Computed values

| crystal | functional | remark | result |
|---|---|---|---|
| non-crystalline Si₀.₇₃Al₀.₂₇O₀.₅₄₁N₀.₈₈₃ | r²SCAN+rVV10 | a learned potential made the glass; this method failed its lab check; its conductivities tend to be low | Allen–Feldman κ at 600 K 1.59 W/m-K |
| non-crystalline Zr₀.₇₆Si₀.₂₄O₁.₁₇₂N₀.₅₅₂ | r²SCAN+rVV10 | a learned potential made the glass; this method failed its lab check; its conductivities tend to be low | Allen–Feldman κ at 600 K 1.12 W/m-K |
| non-crystalline Si₀.₇₈La₀.₂₂O₁.₀₄₆N₀.₅₆₃ | r²SCAN+rVV10 | a learned potential made the glass; this method failed its lab check; its conductivities tend to be low | Allen–Feldman κ at 100 K 0.351 W/m-K; Allen–Feldman κ at 150 K 0.508 W/m-K; Allen–Feldman κ at 200 K 0.623 W/m-K; Allen–Feldman κ at 250 K 0.709 W/m-K; Allen–Feldman κ at 400 K 0.861 W/m-K; Allen–Feldman κ at 500 K 0.915 W/m-K |
| non-crystalline Ge₁₇Te₈₃ (at.%) | r²SCAN+rVV10 | a learned potential made the glass; this method failed its lab check; its conductivities tend to be low | Allen–Feldman κ at 600 K 0.128 W/m-K |
| non-crystalline Ge₁₄Sb₃₃Te₅₃ (at.%) | r²SCAN+rVV10 | a learned potential made the glass; this method failed its lab check; its conductivities tend to be low | Allen–Feldman κ at 600 K 0.163 W/m-K |
| non-crystalline In₁₆As₇Te₂₂Se₅₅ (at.%) | r²SCAN+rVV10 | a learned potential made the glass; this method failed its lab check; its conductivities tend to be low | Allen–Feldman κ at 600 K 0.152 W/m-K |
| amorphous In19Te81 | r²SCAN+rVV10 | a learned potential made the glass; this method failed its lab check; its conductivities tend to be low | Allen–Feldman κ at 600 K 0.136 W/m-K |
| non-crystalline (PbO)₀.₄₆(WO₃)₀.₄(TeO₂)₀.₁₄ | r²SCAN+rVV10 | a learned potential made the glass; the cells have voids; this method failed its lab check; its conductivities tend to be low | Allen–Feldman κ at 600 K 0.427 W/m-K |
| non-crystalline Ge₂₀Si₂₂Te₅₈ (at.%) | r²SCAN+rVV10 | a learned potential made the glass; this method failed its lab check; its conductivities tend to be low | Allen–Feldman κ at 600 K 0.131 W/m-K |
| non-crystalline Si₇₀N₂₂H₈ (ρ = 2.144 g/cm³) | r²SCAN+rVV10 | a learned potential made the glass; this method failed its lab check; its conductivities tend to be low | Allen–Feldman κ at 100 K 0.358 W/m-K; Allen–Feldman κ at 150 K 0.487 W/m-K; Allen–Feldman κ at 200 K 0.564 W/m-K; Allen–Feldman κ at 250 K 0.611 W/m-K; Allen–Feldman κ at 400 K 0.676 W/m-K; Allen–Feldman κ at 500 K 0.694 W/m-K |
| amorphous Si53Mg47 oxide | r²SCAN+rVV10 | a learned potential made the glass; this method failed its lab check; its conductivities tend to be low | Allen–Feldman κ at 100 K 0.503 W/m-K; Allen–Feldman κ at 150 K 0.730 W/m-K; Allen–Feldman κ at 200 K 0.886 W/m-K; Allen–Feldman κ at 250 K 0.995 W/m-K; Allen–Feldman κ at 400 K 1.17 W/m-K; Allen–Feldman κ at 500 K 1.23 W/m-K |
| non-crystalline Hf₀.₇₂Sr₀.₂₈O₁.₂₉₄N₀.₂₈₄ | r²SCAN+rVV10 | a learned potential made the glass; this method failed its lab check; its conductivities tend to be low | Allen–Feldman κ at 100 K 0.395 W/m-K; Allen–Feldman κ at 150 K 0.516 W/m-K; Allen–Feldman κ at 200 K 0.604 W/m-K; Allen–Feldman κ at 250 K 0.667 W/m-K; Allen–Feldman κ at 400 K 0.767 W/m-K; Allen–Feldman κ at 500 K 0.797 W/m-K |